Formula & Symmetry & Method & Remark & Electron effective mass [mₑ] \\
\hline
GaAl$_3$N$_2$P$_2$ & Pm, #6 & LDA & - & 0.25 \\
MgCd3Zn2S6 & P3m1 & PBEsol & - & 0.16 \\
La$_2$SeF$_2$Cl$_2$ & R-3m, #166 & r2SCAN+D3(BJ) & - & 0.94 \\
LaSc$_2$In$_2$N$_5$ & C2/m, #12 & r2SCAN & - & 0.53 \\
Ag$_2$CdGeSe$_2$S$_2$ & P1, #1 & rev-vdW-DF2 & - & 0.08 \\
Cd$_3$Se$_2$Te & I-4m2, #119 & SCAN & - & 0.08 \\
RbIrSe2 & R3m & MGGAC & - & 0.41 \\
InGaAlN$_3$ & P3m1, #156 & PBEsol & - & 0.13 \\
Ba$_3$Bi$_2$O$_5$Se & P4/mmm, #123 & r2SCAN & - & 0.23 \\
La$_2$OS$_2$ & Ibam, #72 & r2SCAN+D3(BJ)-ATM & - & 0.46 \\
HfPtSi & F-43m & r2SCAN & - & 1.06 \\
Ge$_3$Se$_2$Te & C2/c, #15 & TASK & doubtful: the gap is so narrow that the bands may be inverted & 0.04 \\